{"compound": "Si2N2O", "space_group": "Cmc21", "system": "Ti on Si's site, in its lowest form at each charge", "method": "DD-r²SCAN", "remark": "the supercell may bias an open shell's anisotropy; not checked against measurements", "minimum eigenvalue of the elastic dipole tensor P(q = -1), electron chemical potential at the VBM (positive for a defect that expands the host) [eV]": 6.8, "middle principal elastic dipole moment at charge -1, Fermi level at VBM (sign convention: positive expands the crystal) [eV]": 13.5, "largest principal value of the elastic dipole tensor in charge state -1 with the Fermi level at the VBM (positive for lattice expansion) [eV]": 18.2}
{"compound": "diamond cubic Si", "space_group": "Fd-3m", "system": "B on Si's site next to Te on Si's site, in its lowest form at each charge", "method": "r2SCAN", "minimum eigenvalue of the elastic dipole tensor P(q = +1), electron chemical potential at the VBM (positive for a defect that expands the host) [eV]": -2.6, "middle principal elastic dipole moment at charge +1, Fermi level at VBM (sign convention: positive expands the crystal) [eV]": -2.6, "largest principal value of the elastic dipole tensor in charge state +1 with the Fermi level at the VBM (positive for lattice expansion) [eV]": -0.5}
{"compound": "beta-silicon nitride", "system": "Ti_{Si} defect, most stable geometry for each charge state", "method": "HSE06", "remark": "the supercell may bias an open shell's anisotropy; not checked against measurements", "minimum eigenvalue of the elastic dipole tensor P(q = -1), electron chemical potential at the VBM (positive for a defect that expands the host) [eV]": 9.9, "middle principal elastic dipole moment at charge -1, Fermi level at VBM (sign convention: positive expands the crystal) [eV]": 16.1, "largest principal value of the elastic dipole tensor in charge state -1 with the Fermi level at the VBM (positive for lattice expansion) [eV]": 21.5}
{"compound": "wurtzite gallium nitride", "system": "B_{Ga}–B_{Ga} complex, most stable geometry for each charge state", "method": "HSE06", "remark": "the pair may not be bound; not checked against measurements", "lowest eigenvalue of the elastic dipole tensor in charge state 0 (positive for lattice expansion) [eV]": -33.7, "P2 (q = 0), elastic dipole tensor eigenvalue with P1 ≤ P2 ≤ P3 (positive for expansion) [eV]": -32.9, "largest principal value of the elastic dipole tensor in charge state 0 (positive for lattice expansion) [eV]": -31.7}
{"compound": "4H-silicon carbide", "system": "C_{Si}–Oᵢ complex, most stable geometry for each charge state", "method": "HSE06", "remark": "not checked against measurements", "lowest eigenvalue of the elastic dipole tensor in charge state 0 (positive for lattice expansion) [eV]": -12.6, "P2 (q = 0), elastic dipole tensor eigenvalue with P1 ≤ P2 ≤ P3 (positive for expansion) [eV]": -7.0, "largest principal value of the elastic dipole tensor in charge state 0 (positive for lattice expansion) [eV]": 15.1}
{"compound": "bixbyite indium(III) oxide", "system": "Fe_{In}–V_{In} complex, in the lowest-lying minimum on its diffusion path", "method": "r2SCAN", "remark": "a rival form or path lies close; the supercell may bias an open shell's anisotropy; not checked against measurements", "minimum eigenvalue of the elastic dipole tensor P(q = -3), electron chemical potential at the VBM (positive for a defect that expands the host) [eV]": -0.7, "middle principal elastic dipole moment at charge -3, Fermi level at VBM (sign convention: positive expands the crystal) [eV]": -0.2, "largest principal value of the elastic dipole tensor in charge state -3 with the Fermi level at the VBM (positive for lattice expansion) [eV]": 5.7}
{"compound": "monoclinic gallium(III) oxide", "system": "Zr_{Ga} defect, most stable geometry for each charge state", "method": "r2SCAN", "remark": "not checked against measurements", "minimum eigenvalue of the elastic dipole tensor P(q = +1), electron chemical potential at the VBM (positive for a defect that expands the host) [eV]": 8.2, "middle principal elastic dipole moment at charge +1, Fermi level at VBM (sign convention: positive expands the crystal) [eV]": 9.3, "largest principal value of the elastic dipole tensor in charge state +1 with the Fermi level at the VBM (positive for lattice expansion) [eV]": 11.1}
{"compound": "monoclinic IGZO (InGaZnO₄)", "space_group": "P2/m", "system": "Ag_{Ga} defect, chemically ordered cations, lowest-energy relaxed structure in each charge state", "method": "r2SCAN", "remark": "the supercell may bias an open shell's anisotropy; not checked against measurements", "minimum eigenvalue of the elastic dipole tensor P(q = -1), electron chemical potential at the VBM (positive for a defect that expands the host) [eV]": 5.5, "middle principal elastic dipole moment at charge -1, Fermi level at VBM (sign convention: positive expands the crystal) [eV]": 10.7, "largest principal value of the elastic dipole tensor in charge state -1 with the Fermi level at the VBM (positive for lattice expansion) [eV]": 14.5}
{"compound": "monoclinic ordered Hf₀.₅Zr₀.₅O₂", "space_group": "Pc", "system": "Cu_{Hf} defect, chemically ordered alloy, most stable configuration at every charge state", "method": "r2SCAN", "remark": "not checked against measurements", "minimum eigenvalue of the elastic dipole tensor P(q = -3), electron chemical potential at the VBM (positive for a defect that expands the host) [eV]": 4.2, "middle principal elastic dipole moment at charge -3, Fermi level at VBM (sign convention: positive expands the crystal) [eV]": 13.5, "largest principal value of the elastic dipole tensor in charge state -3 with the Fermi level at the VBM (positive for lattice expansion) [eV]": 16.4}
{"compound": "α-aluminum oxide", "system": "S_{O}–V_{O} complex, in the lowest-lying minimum on its diffusion path", "method": "HSE06", "remark": "a rival form or path lies close; not checked against measurements", "minimum eigenvalue of the elastic dipole tensor P(q = +2), electron chemical potential at the VBM (positive for a defect that expands the host) [eV]": 12.0, "middle principal elastic dipole moment at charge +2, Fermi level at VBM (sign convention: positive expands the crystal) [eV]": 21.2, "largest principal value of the elastic dipole tensor in charge state +2 with the Fermi level at the VBM (positive for lattice expansion) [eV]": 43.2}
{"compound": "B20 cobalt monosilicide", "system": "Si_{Co} defect", "method": "RPBE", "remark": "not checked against measurements", "P_min, lowest principal value of the elastic dipole tensor Pij (P > 0 for expansion) [eV]": 6.6, "middle principal value of the elastic dipole tensor Pij (positive = expands the crystal) [eV]": 6.6, "maximum eigenvalue of the elastic dipole tensor Pij (positive = expansive) [eV]": 9.3}
{"compound": "zincblende indium phosphide", "system": "Pᵢ defect, most stable geometry for each charge state", "method": "r2SCAN", "minimum eigenvalue of the elastic dipole tensor P(q = -1), electron chemical potential at the VBM (positive for a defect that expands the host) [eV]": 6.9, "middle principal elastic dipole moment at charge -1, Fermi level at VBM (sign convention: positive expands the crystal) [eV]": 10.1, "largest principal value of the elastic dipole tensor in charge state -1 with the Fermi level at the VBM (positive for lattice expansion) [eV]": 13.4}